L21 Co2FeSi, shear strain of +5.4% between the [001] and [110] directions | HSE06 | theoretical bandgap 0.0 eV
rhombohedral BaAl2SnO6 (#148) | r²SCAN | average electron effective mass 0.46 m₀
orthorhombic ZrPtSi (#62), uniaxial strain ∥ [100]: +1.2% | r²SCAN | E_strained − E_unstrained 1.676 meV atom⁻¹ | σ_uniaxial (tensile > 0) 2.698 GPa
CHI3 (P63), at 3 GPa | LDA | average electron effective mass 0.53 m₀